We ran TM on the (110) facet of HfO2 [C2/m, No. 12] (thickness t = 8.9 Å) and found that its conduction band minimum below the vacuum level is 2.67 eV. When HfO2 (phase not stated) is measured, the electron affinity is 2.5 eV.
When the (11-20) facet of PbAl2ZrO6 [P-3m1, No. 164] (thickness t = 5.2 Å) is calculated with r2SCAN+rVV10, the conduction band minimum below the vacuum level is 2.77 eV.
We ran HSE06 on the (100) facet of Cs2SnBr4I2 [I4/mmm, No. 139] (thickness t = 11.9 Å) and found that its conduction band minimum below the vacuum level is 4.80 eV.
When the (11-20) facet of MgGeSb2 [P3m1, No. 156] (thickness t = 4.4 Å) is calculated with WC, the conduction band minimum below the vacuum level is 4.28 eV.
We ran TPSS on the (110) facet of SnGe2Se2Te [Cmc2_1, No. 36] (thickness t = 11.4 Å) and found that its conduction band minimum below the vacuum level is 3.59 eV.
When the (010) facet of Pb3SnSe2Te2 [Cm, No. 8] (thickness t = 8.8 Å) is calculated with r2SCAN, the conduction band minimum below the vacuum level is 3.61 eV.
When a sheet of InSbSSe2 is calculated with PBEsol (remark: doubtful), the conduction band minimum below the vacuum level is 4.58 eV.
We ran GAM on the (100) facet of InGaNSb [Pmn2_1, No. 31] (thickness t = 9.6 Å) and found that its conduction band minimum below the vacuum level is 4.23 eV.